{"formula": "amorphous In-Ga-Zn oxide (In:Ga:Zn = 4:1:1)", "case": "In atom (bonded to 5 O at 2.05 to 2.26 Å), defect-free, quenched sample 7", "xc": "HSE06 on r²SCAN geometries", "remark": "such values missed their lab check, which had only other elements; a learned potential made the glass", "QCC C_Q for In-115 [MHz]": -196}
{"formula": "non-crystalline In–Ga–Zn oxide with [In]:[Ga]:[Zn] = 2:3:1", "case": "In atom (bonded to 6 O; 2.79 Å from the defect) at interstitial H (charge -1; as a hydroxyl; nearest metals Ga at 2.4 Å, Zn at 2.6 Å, In at 2.8 Å, Ga at 3.0 Å and Ga at 3.1 Å)", "xc": "LAK on r²SCAN geometries", "remark": "such values missed their lab check, which had only other elements; a learned potential made the glass; metals trap two of the electrons, and in HSE06 such forms are almost never as stable as charge +1; includes a lasting rearrangement of the glass; the sign means little, as η is near 1", "QCC C_Q for In-115 [MHz]": -124}
{"formula": "amorphous In-Ga-Zn oxide (In:Ga:Zn = 10:1:1)", "case": "In atom (bonded to 6 O; 3.80 Å from the defect) at an O vacancy (charge +2; the missing O was bonded to 2 In and 1 Zn; nearest metals In at 2.4 Å, Zn at 2.5 Å, In at 2.6 Å, In at 3.3 Å and In at 3.6 Å)", "xc": "HSE06 on r²SCAN geometries", "remark": "such values missed their lab check, which had only other elements; a learned potential made the glass; the structure isn't a minimum in HSE06; includes a lasting rearrangement of the glass", "QCC C_Q for In-115 [MHz]": 135}
{"formula": "amorphous In-Zn oxide (In:Zn = 1:1)", "case": "In atom (bonded to 6 O at 2.13 to 2.27 Å), defect-free, quenched sample 6", "xc": "HSE06 on r²SCAN geometries", "remark": "such values missed their lab check, which had only other elements; a learned potential made the glass", "QCC C_Q for In-115 [MHz]": -85}
{"formula": "a-In-Zn-O (cation ratio In:Zn = 5:1)", "case": "In atom (bonded to 5 O at 2.07 to 2.26 Å), defect-free, quenched sample 3", "xc": "r2SCAN", "remark": "such values missed their lab check, which had only other elements; a learned potential made the glass", "QCC C_Q for In-115 [MHz]": 185, "EFG tensor asymmetry": 0.75}
{"formula": "a-In-Zn-O (cation ratio In:Zn = 2:1)", "case": "In atom (bonded to 5 O; 3.66 Å from the defect) at two interstitial H from a split H2 (charge 0; as one H on metal and a hydroxyl; the metals nearest to either H are Zn at 1.6 Å, Zn at 1.7 Å, In at 2.6 Å, Zn at 2.6 Å and In at 2.6 Å)", "xc": "HSE06 on r²SCAN geometries", "remark": "such values missed their lab check, which had only other elements; a learned potential made the glass", "QCC C_Q for In-115 [MHz]": -192}
{"formula": "amorphous In-Ga-Zn oxide (In:Ga:Zn = 5:1:3)", "case": "In atom (bonded to 5 O; 3.83 Å from the defect) at interstitial H (charge +1; as a hydroxyl; nearest metals Zn at 2.4 Å, Zn at 2.5 Å, Zn at 2.5 Å, In at 2.6 Å and In at 2.7 Å)", "xc": "HSE06 on r²SCAN geometries", "remark": "such values missed their lab check, which had only other elements; a learned potential made the glass; the structure isn't a minimum in HSE06; includes a lasting rearrangement of the glass; the sign means little, as η is near 1", "QCC C_Q for In-115 [MHz]": -288}
{"formula": "non-crystalline In–Ga–Zn oxide with [In]:[Ga]:[Zn] = 3:1:1", "case": "In atom (bonded to 6 O; 2.99 Å from the defect) at interstitial H (charge +1; as a hydroxyl; nearest metals In at 2.6 Å, Ga at 2.7 Å, In at 2.7 Å, In at 2.9 Å and In at 3.0 Å)", "xc": "LAK on r²SCAN geometries", "remark": "such values missed their lab check, which had only other elements; a learned potential made the glass", "QCC C_Q for In-115 [MHz]": 126}
{"formula": "non-crystalline In–Ga–Zn oxide with [In]:[Ga]:[Zn] = 1:3:6", "case": "In atom (bonded to 5 O at 2.05 to 2.24 Å), defect-free, quenched sample 6", "xc": "r2SCAN", "remark": "such values missed their lab check, which had only other elements; a learned potential made the glass", "QCC C_Q for In-115 [MHz]": -150, "EFG tensor asymmetry": 0.28}
{"formula": "a-In-Ga-O (cation ratio In:Ga = 2:1)", "case": "In atom (bonded to 5 O; to 6 O without the defect; 2.87 Å from the defect) at an O vacancy with one H 4.1 Å away (charge -1; as H on metal; the missing O was bonded to 1 In and 2 Ga; the metals nearest to the vacant site are In at 1.6 Å, In at 1.6 Å, In at 2.9 Å, In at 3.2 Å and Ga at 3.5 Å)", "xc": "r2SCAN", "remark": "such values missed their lab check, which had only other elements; a learned potential made the glass; metals trap two of the electrons, and in HSE06 such forms are almost never as stable as charge +1", "QCC C_Q for In-115 [MHz]": 294, "EFG tensor asymmetry": 0.61}
{"formula": "a-In-Ga-O (cation ratio In:Ga = 1:1)", "case": "In atom (bonded to 6 O; 2.77 Å from the defect) at interstitial H (charge +1; as a hydroxyl; nearest metals Ga at 2.4 Å, Ga at 2.7 Å, In at 2.8 Å, In at 2.8 Å and In at 2.8 Å)", "xc": "r2SCAN", "remark": "such values missed their lab check, which had only other elements; a learned potential made the glass", "QCC C_Q for In-115 [MHz]": 182, "EFG tensor asymmetry": 0.69}
{"formula": "In2O3 (amorphous)", "case": "In atom (bonded to 5 O at 2.09 to 2.28 Å), defect-free, quenched sample 7", "xc": "r2SCAN", "remark": "such values missed their lab check, which had only other elements; a learned potential made the glass", "QCC C_Q for In-115 [MHz]": 374, "EFG tensor asymmetry": 0.46}
{"formula": "non-crystalline In–Ga–Zn oxide with [In]:[Ga]:[Zn] = 3:2:1", "case": "In atom (bonded to 6 O; 3.21 Å from the defect) at interstitial H (charge +1; as a hydroxyl; nearest metals Ga at 2.4 Å, Zn at 2.7 Å, In at 2.7 Å, Ga at 2.8 Å and In at 3.2 Å)", "xc": "r2SCAN", "remark": "such values missed their lab check, which had only other elements; a learned potential made the glass", "QCC C_Q for In-115 [MHz]": 334, "EFG tensor asymmetry": 0.08}
{"formula": "amorphous In-Ga oxide (In:Ga = 3:1)", "case": "In atom (bonded to 6 O; 3.46 Å from the defect) at interstitial H (charge -1; as H on metal; nearest metals In at 1.7 Å, In at 2.0 Å, In at 3.0 Å, In at 3.3 Å and In at 3.4 Å)", "xc": "r2SCAN", "remark": "such values missed their lab check, which had only other elements; a learned potential made the glass; usually not the lowest form at this charge", "QCC C_Q for In-115 [MHz]": 226, "EFG tensor asymmetry": 0.37}
{"formula": "low-density amorphous InGaZnO4 (5.53 g/cm³)", "case": "In atom (bonded to 5 O; 3.28 Å from the defect) at an O vacancy with one H 2.7 Å away (charge -1; as H on metal; the missing O was bonded to 2 In and 1 Zn; the metals nearest to the vacant site are Zn at 1.7 Å, In at 1.7 Å, In at 2.3 Å, Zn at 3.2 Å and In at 3.3 Å)", "xc": "r2SCAN", "remark": "such values missed their lab check, which had only other elements; a learned potential made the glass; metals trap two of the electrons, and in HSE06 such forms are almost never as stable as charge +1", "QCC C_Q for In-115 [MHz]": -402, "EFG tensor asymmetry": 0.84}
{"formula": "a-In-Zn-O (cation ratio In:Zn = 1:3)", "case": "In atom (bonded to 5 O; 2.94 Å from the defect) at an O vacancy holding one H (charge -1; as H on metal; the missing O was bonded to 1 In and 3 Zn; nearest metals In at 1.5 Å, Zn at 1.8 Å, Zn at 1.9 Å, Zn at 2.2 Å and In at 3.3 Å)", "xc": "r2SCAN", "remark": "such values missed their lab check, which had only other elements; a learned potential made the glass; it may ionize in a larger cell; metals trap two of the electrons, and in HSE06 such forms are almost never as stable as charge +1", "QCC C_Q for In-115 [MHz]": -218, "EFG tensor asymmetry": 0.53}